Simulation summary

HSE06 gives a neutral vacant Ga site (site 3 of 4) in Ga<sub>4</sub>B<sub>3</sub>As<sub>7</sub> (Cm) (42-atom cell) (remark: doubtful) a net spin magnetization integrated over the cell of 0.500 μ_B and a largest atomic spin magnetic moment of 0.223 μ_B.